First-principles data

- ZrO<sub>2</sub> (zirconium(IV) oxide) in P2<sub>1</sub>/m, no spin: r²SCAN calculated density 5.77 g cm⁻³, cohesion energy 7.51 eV/atom [observed: ZrO2 (phase not stated): density = 5.76 g/cm³, cohesive energy = 7.573 eV per atom (heats of formation)]
- BeNiCr<sub>2</sub>O<sub>5</sub> in Pbam: r²SCAN bulk modulus K 208 GPa
- CrTiNb<sub>8</sub>O<sub>7</sub> in P4/mmm: GGA-PBEsol volume per atom 12.5 Å^3/atom
- FeBeSi in I4mm: HSE HSE06 bulk modulus 225 GPa, HSE06 shear modulus G 200 GPa, elastic modulus E at the HSE06 level 463 GPa
- CFeO4Tl in Pnma: r2SCAN+U volume per atom 13.1 Å^3/atom
- Al<sub>4</sub>Mo<sub>6</sub>O<sub>15</sub> in P1: r2SCAN+U maximum on-site magnetic moment 1.56 μ_B, μ_0M_s 0.00 T, min(E<sub>non</sub>-FM) − E<sub>FM</sub> -323 meV per magnetic atom
- keithconnite (Pd<sub>20</sub>Te<sub>7</sub>): r²SCAN calculated density 10.80 g cm⁻³, signed distance to the hull of all other phases (positive above) 0 meV atom⁻¹, cohesion energy 3.91 eV/atom, DOS at E<sub>F</sub> 0.47 per eV per atom
- BaNiC in P2<sub>1</sub>/m: r²SCAN net magnetic moment μ 0.07 μ_B/atom
- Fe<sub>2</sub>ScVO<sub>6</sub> in R3, start: HSE06: spin-polarised G₀W₀@HSE06 (with r2SCAN+U's spin-orbit coupling added) fundamental gap from one-shot GW on top of HSE06 including spin–orbit effects 2.21 eV, exchange splitting of the conduction band minimum from G0W0 on top of HSE06 including spin-orbit coupling 1.89 eV, separation between the CBM and the lowest empty d state in spin-orbit-corrected one-shot GW starting from HSE06 0.00 eV
- BiCu<sub>4</sub>O<sub>4</sub> in P4/mmm: r2SCAN+rVV10 net magnetic moment μ 0.00 μ_B/atom
- W2AlB2 in Cmmm, (041) surface: GGA-PBEsol work function Φ 4.75 eV
- Ti<sub>3</sub>Ge in Fm-3m: r²SCAN formation enthalpy -0.32 eV/atom
- (106)-oriented Lu<sub>2</sub>Fe<sub>3</sub>CoSi<sub>4</sub> surface in P4/nmm: r²SCAN work function Φ 4.10 eV
- KLiNb<sub>2</sub>O<sub>4</sub> in P-3m1: HSE calculated energy band gap 2.34 eV
- Fe<sub>2</sub>Ni<sub>2</sub>Ir in Cmcm: r²SCAN maximum on-site magnetic moment 3.21 μ_B, μ_0M_s 1.64 T, magnitude of the spin polarization at the Fermi level 34 %, min(E<sub>non</sub>-FM) − E<sub>FM</sub> 26 meV per magnetic atom
- CrMn<sub>2</sub>Pd in I4/mmm: r²SCAN net magnetic moment μ 1.12 μ_B/atom
- Pt<sub>2</sub>Ga<sub>3</sub>Si in Pn-3m: r²SCAN bulk modulus K 144 GPa
- CsInPo2 in I4/mcm: r2SCAN+rVV10 elastic shear modulus 10 GPa, Young's modulus of elasticity 26 GPa
- (10-12)-oriented Y<sub>4</sub>Mn<sub>3</sub>Al<sub>5</sub> surface in P-6m2: r²SCAN surface energy σ 1.34 J/m2
- Ti<sub>3</sub>WN<sub>6</sub> in C2/m: r²SCAN formation enthalpy -1.26 eV/atom
- ordered Sn<sub>0.7</sub>Ge<sub>0.3</sub> in C2/m: r²SCAN net magnetic moment μ 0.00 μ_B/atom
- Nb<sub>3</sub>Ag<sub>5</sub> in Cmmm: r²SCAN calculated density 9.55 g cm⁻³, signed distance to the hull of all other phases (positive above) 332 meV atom⁻¹, cohesion energy 3.87 eV/atom, DOS at E<sub>F</sub> 0.74 per eV per atom
- Sc2SnSe5 in C2/m: r2SCAN+rVV10 calculated density 4.92 g cm⁻³, signed distance to the hull of all other phases (positive above) 56 meV atom⁻¹, cohesion energy 4.52 eV/atom
- Co<sub>7</sub>Pd in Fm-3m: r²SCAN bulk modulus K 202 GPa
- Ag<sub>4</sub>CoS<sub>3</sub> in P-1: r2SCAN+rVV10 calculated density 6.24 g cm⁻³, signed distance to the hull of all other phases (positive above) 114 meV atom⁻¹, cohesion energy 3.49 eV/atom
- Ti<sub>4</sub>ON<sub>4</sub> in Cmcm: r²SCAN calculated density 5.01 g cm⁻³, signed distance to the hull of all other phases (positive above) 67 meV atom⁻¹, cohesion energy 6.56 eV/atom, DOS at E<sub>F</sub> 0.36 per eV per atom
- CdGa6GeAs8 in F-43m, temperature: 300, doping: 20: scattering in proportion to the density of states in r2SCAN with spin-orbit coupling S (n-type, 10²⁰ cm⁻³, 300 K, τ ∝ 1/DOS) -67 uV/K, thermoelectric power for 10²⁰ holes/cm³ at 300 K in the DOS scattering model 14 uV/K
- MnS (manganous sulfide) in P-3m1: HSE calculated direct band gap 3.49 eV
- Mn<sub>2</sub>Fe<sub>2</sub>O<sub>7</sub> in Fd-3m: r²SCAN calculated density 5.29 g cm⁻³, signed distance to the hull of all other phases (positive above) 125 meV atom⁻¹, cohesion energy 4.98 eV/atom
- HP3-silicon(IV) sulfide: r²SCAN calculated energy band gap 3.53 eV
- PbHg<sub>2</sub>F<sub>6</sub> in Immm: r²SCAN net magnetic moment μ 0.00 μ_B/atom
- chalcopyrite lithium selenoindate in I-42d: HSE calculated direct band gap 2.61 eV [observed: LiInSe2 (orthorhombic, Pna21): band gap = 2.86 eV (direct)]